Computed values

* tetragonal Pt3Ag5 in P4/mmm, Mg-for-Ag substitution (site 2 of 3), 1/20 substitution: GGA-PBEsol density of states within about 0.4 eV of the Fermi energy 0.712 states/eV per atom
* monoclinic Fe4CoPt3 in C2/m, Pd-for-Pt substitution (next to 4 Co and 8 Fe), 1/12 substitution: GGA-PBEsol substitution energy 0.5 eV
* Ni3Sn-type La3Al in P63/mmc, (0001) surface, 8.1 Å film: DFT-LDA density of states within about 0.2 eV of the Fermi energy 1.295 states/eV per atom
* tetragonal Zr4CoAg in P4/mmm: PET-OMat-S (machine-learned potential) (remark: without LO-TO splitting) highest-frequency Γ mode without LO–TO splitting 200 cm⁻¹
* ZrBr2Cl in Amm2: rev-vdW-DF2 density of states within about 0.4 eV of the Fermi energy 0.653 states/eV per atom
* Ag7In3 in C2/m: GGA-PBEsol E_form -0.1 eV atom⁻¹
* tetragonal Sc2TiRh5B2 in P4/mbm, P-for-B substitution, 1/8 substitution: GGA-PBEsol density of states within about 0.4 eV of the Fermi energy 0.324 states/eV per atom
* rhombohedral MgZn4S3Te2(11-20) in R3m, 6.0 Å slab: HSE06 hybrid DFT calculated minimum direct energy gap 3.095 eV
* monoclinic Mg8NiB31 in Cm: r2SCAN+rVV10 calculated occupied-unoccupied gap 0.000 eV
* monoclinic Hf2SnS4Se2 in Cm, neutral Hf vacancy (site 2 of 2), supercell of 27 atoms: M06-HF calculated max. energy gap near E_F 5.880 eV, calculated occupied-unoccupied gap 5.880 eV
* rhombohedral TaNiSi in R-3m: GGA-PBEsol density of states within about 0.2 eV of the Fermi energy 0.548 states/eV per atom, arithmetic mean of the Voigt and Reuss shear moduli 65.10 GPa, isotropic Young's modulus in the Voigt–Reuss–Hill (VRH) scheme 175.1 GPa, single-crystal elastic constant C11 273.6 GPa, single-crystal elastic constant C12 124.3 GPa, single-crystal elastic constant C13 149.8 GPa
* monoclinic CoTeBr in C2/m, free-standing 2D crystal, thickness of 3 layers: N12-SX electron affinity (EA) 3.9 eV
* Ag2HfCl6, neutral Ag vacancy in a sheet, supercell of 36 atoms: GGA-PBEsol workfunction 6.8 eV
* In5P2Sb3 in Cm, Sn substituting for In (site 3 of 5), 1 in 15: r2SCAN meta-GGA length of lattice vector a 7.762 Å, cell length b 4.480 Å, length of lattice vector c 18.30 Å, mean distance between the dopant and its 4 nearest neighbours 2.689 Å, relative change in volume per atom 0.592 %
* TiCl3 in C2/c: rVV10 (remark: doubtful: the average over energy may be far from the value at the Fermi level itself, and can even change the other way) spin polarization near the Fermi level 86.98 %
* Cs5Na3Te8 in Cm: GW (G0W0 from PBEsol) (remark: doubtful: the cells may differ in a second way, such as a distortion that only some of them made, so their differences needn't come from the stated change) calculated E_g 1.8 eV
* TiZnBi in I4/mmm, (001) surface, 13.7 Å film: GGA-PBEsol surface energy 0.4 J m⁻²
* HfCrSi in Pnma, Ta substituting for Hf, 1 in 8: r2SCAN meta-GGA density of states within about 0.4 eV of the Fermi energy 0.615 states/eV per atom
* tetragonal Sc4TiN4(100) in I4/m, 3.5 Å slab: HISS (remark: doubtful: it includes the strain energy of another functional's geometry) surface energy 1.7 J m⁻²
* triclinic RbSnCl2I(110) in P-1, 18.4 Å slab: HSE06 hybrid DFT valence band maximum below the vacuum level 6.5 eV
* rhombohedral strontium iodide in R-3m, free-standing 2D crystal, thickness of 3 layers: mBEEF electron affinity (EA) 2.5 eV
* Zr4NiGe in I422, Sb substituting for Ge, 1 in 4: HSE06 hybrid DFT (remark: doubtful: it includes the strain energy of another functional's geometry) substitution energy 0.2 eV
* rhombohedral ordered Mg0.4Cd0.6S in R-3m: HISS calculated minimum direct energy gap 2.925 eV
* cubic PdAsS(001) in P2_13, 5.9 Å slab: sX-LDA calculated E_g 0.0 eV